Calculated properties

When CuPRu in F-43m is calculated with r2SCAN, the formation energy from the elements is -0.30 eV per atom.

When Hf2Pt2SbTl in I-42d is calculated with PBEsol, the formation energy from the elements is -0.79 eV per atom.

We ran PET-MAD-S 1.6 (machine-learned potential) on HfTiZn2 in P4mm and found that its formation energy from the elements is -0.15 eV per atom.

When IrRhTi2 in Fm-3m is calculated with PBEsol, the formation energy from the elements is -0.78 eV per atom.